Calculated properties

1. ordered W$_{0.5}$Mo$_{0.5}$SO in No. 65: DFT-PBE DOS within ~0.4 eV of E$_{F}$ 0.556 states/eV per atom